Simulation summary

Compound & Case & Theory & Remark & Result \\
\hline
Si DB with three Si back bonds near the nitrided-SiO$_2$/Si(001) interface & 1.4 Å from interface 1 on the Si side & TASK & one site in one model; one charge is only metastable; the same calculation in HSE06 failed its lab check & (+1/0) charge transition level above the Si VBM -0.47 eV \\
Si monovacancy near the interface between HfO$_2$ and Si(001) & HfO$_2$/Si(001) interface 1 at the upper face of the Si, 8.5 Å deep in Si, site with Si coordination number 4 & HISS & one site in one model; the defect moves or rebonds away from this site; not converged with the cell's size; the same calculation in HSE06 missed its lab check & (0/-1) charge transition level above the Si VBM 0.82 eV \\
an O vacancy near the interface of HfO2/SiO2 on Si(110) & 2.9 Å into the amorphous HfO2 from interface 2, the first interface of SiO2 with HfO2, at a site bonded to 4 Hf & TASK & one site in one model; one charge is only metastable; the glass itself may hold the carrier; the defect moves or rebonds away from this site; a nearby site is lower; a lower state of another sort isn't counted; a lower structure may be missing; the same calculation in HSE06 missed its lab check & (+2/0) charge transition level above the Si VBM 1.94 eV \\
an N vacancy with added 2 F near the interface of Si3N4 on Si(001) & 0.1 Å into the Si from interface 1 & hybrid DFT (HSE06) & one site in one model; this method missed its lab check & (+1/0) charge transition level above the Si VBM 0.74 eV \\